Crystal; Space group; Case; Method; Result
Cs2TiPAs; Immm; on the lattice of Cs2ZrPAs; PBE; net spin moment 0.20 μB per atom
In2GaAlAs4; Pmm2; +1.2% biaxial strain in the (010) plane; HSE06; calculated direct gap Eg,dir 0.921 eV
CoGeNiSi; Pmc2_1; -2% strain applied along the [001] axis; PBEsol; cell volume per atom 12.3 Å3/atom
O4SiSn; Cmmm; -; GW (G0W0 from LDA); calculated direct gap Eg,dir 4.635 eV